{"formula": "Pb2K2O3", "sg": "I213", "xc": "r2SCAN shifted to the HSE06 gap", "refractive index at long wavelengths": 2.17, "electronic permittivity": 4.70, "refractive index at 589 nm": 2.37, "onset of direct absorption at 1 per μm [eV]": 2.46, "theoretical onset above band gap [eV]": 0.12, "onset of direct absorption at 10 per μm [eV]": 3.16}
{"formula": "Ba3ZnW2O9", "sg": "C2", "xc": "r2SCAN+U shifted to the HSE06 gap", "refractive index at long wavelengths": 2.38, "electronic permittivity": 5.66, "refractive index at 589 nm": 1.98, "birefringence at long wavelengths": 0.026, "birefringence at 589 nm": 0.758, "onset of direct absorption at 1 per μm [eV]": 1.61}
{"formula": "RbBi", "sg": "P21/c", "xc": "r2SCAN shifted to the HSE06 gap+SOC", "refractive index at long wavelengths": 3.45, "electronic permittivity": 11.9, "refractive index at 589 nm": 2.51, "birefringence at long wavelengths": 1.117, "birefringence at 589 nm": 0.919, "onset of direct absorption at 1 per μm [eV]": 0.69}
{"formula": "HfNpN2Te", "sg": "P21/m", "xc": "r2SCAN shifted to the HSE06 gap", "refractive index at long wavelengths": 3.12, "electronic permittivity": 9.74, "refractive index at 589 nm": 3.58, "birefringence at long wavelengths": 0.244, "birefringence at 589 nm": 0.419, "onset of direct absorption at 1 per μm [eV]": 1.66}
{"formula": "Ag2CeTl2S4", "sg": "C2/m", "xc": "r2SCAN+rVV10 shifted to the HSE06 gap", "refractive index at long wavelengths": 2.82, "electronic permittivity": 7.97, "refractive index at 589 nm": 3.34, "birefringence at long wavelengths": 0.142, "birefringence at 589 nm": 0.350, "onset of direct absorption at 1 per μm [eV]": 1.92}
{"formula": "rutile MgF2", "lab value": "refractive index = 1.378 (rutile), electronic permittivity = 1.9 (rutile), size of the birefringence = 0.012 (single crystal, at 589.3 nm)", "xc": "r2SCAN shifted to the HSE06 gap", "refractive index at long wavelengths": 1.37, "electronic permittivity": 1.89, "refractive index at 589 nm": 1.38, "birefringence at long wavelengths": 0.013, "birefringence at 589 nm": 0.013, "Abbe number": 130}
{"formula": "PaK5O5", "sg": "C2/m", "xc": "r2SCAN shifted to the HSE06 gap", "refractive index at long wavelengths": 1.72, "electronic permittivity": 2.97, "refractive index at 589 nm": 1.76, "birefringence at long wavelengths": 0.044, "birefringence at 589 nm": 0.046, "Abbe number": 31}
{"formula": "TlNO3-III", "sg": "Pnma", "lab value": "refractive index = 1.817 (orthorhombic, at 589 nm)", "xc": "r2SCAN shifted to the HSE06 gap", "refractive index at long wavelengths": 1.89, "electronic permittivity": 3.58, "refractive index at 589 nm": 1.94, "birefringence at long wavelengths": 0.060, "birefringence at 589 nm": 0.068, "Abbe number": 26}
{"formula": "C10H12ClNO3", "sg": "P21", "xc": "r2SCAN+rVV10 shifted to the HSE06 gap", "refractive index at long wavelengths": 1.69, "electronic permittivity": 2.87, "refractive index at 589 nm": 1.72, "birefringence at long wavelengths": 0.220, "birefringence at 589 nm": 0.244, "Abbe number": 35}
{"formula": "Y2WO12Se3", "sg": "P-1", "xc": "r2SCAN shifted to the HSE06 gap", "refractive index at long wavelengths": 2.01, "electronic permittivity": 4.04, "refractive index at 589 nm": 2.05, "birefringence at long wavelengths": 0.129, "birefringence at 589 nm": 0.147, "Abbe number": 33}
{"formula": "CuLiK2H4", "sg": "Fddd", "xc": "r2SCAN shifted to the HSE06 gap", "refractive index at long wavelengths": 1.80, "electronic permittivity": 3.23, "refractive index at 589 nm": 1.88, "birefringence at long wavelengths": 0.101, "birefringence at 589 nm": 0.140, "Abbe number": 13}
{"formula": "AcTeF", "sg": "P63/mmc", "xc": "r2SCAN shifted to the HSE06 gap+SOC", "refractive index at long wavelengths": 2.45, "electronic permittivity": 6.02, "refractive index at 589 nm": 2.66, "birefringence at long wavelengths": 0.158, "birefringence at 589 nm": 0.215, "onset of direct absorption at 1 per μm [eV]": 2.00}
{"formula": "RbSi2O5H", "sg": "Pna21", "xc": "r2SCAN shifted to the HSE06 gap", "refractive index at long wavelengths": 1.52, "electronic permittivity": 2.30, "refractive index at 589 nm": 1.53, "birefringence at long wavelengths": 0.031, "birefringence at 589 nm": 0.032, "Abbe number": 82}
{"formula": "NbMgYBaO6", "sg": "P1", "xc": "r2SCAN shifted to the HSE06 gap", "refractive index at long wavelengths": 2.05, "electronic permittivity": 4.22, "refractive index at 589 nm": 2.10, "birefringence at long wavelengths": 0.026, "birefringence at 589 nm": 0.029, "Abbe number": 33}
{"formula": "CaHfO3", "sg": "R-3c", "xc": "r2SCAN shifted to the HSE06 gap", "refractive index at long wavelengths": 1.95, "electronic permittivity": 3.81, "refractive index at 589 nm": 1.98, "birefringence at long wavelengths": 0.039, "birefringence at 589 nm": 0.040, "Abbe number": 44}
{"formula": "BiCaSrSbO6", "sg": "P222", "xc": "r2SCAN shifted to the HSE06 gap+SOC", "refractive index at long wavelengths": 2.12, "electronic permittivity": 4.51, "refractive index at 589 nm": 2.21, "birefringence at long wavelengths": 0.008, "birefringence at 589 nm": 0.008, "Abbe number": 16}